formula; space group; system; method; remark; result
InAlO3; C2/m; -; r2SCAN meta-GGA; -; calculated minimum direct band gap 2.861 eV
Mo3CrN4; P2/m; +3% biaxial strain in the (001) plane; DFT (PBE); doubtful; "mean density of states in a window of roughly ±0.2 eV centred on EF 0.549 states/eV per atom; energy difference ΔE with respect to the unstrained lattice 33.58 meV atom⁻¹; half-trace of the in-plane stress tensor (compression negative) 17.47 GPa"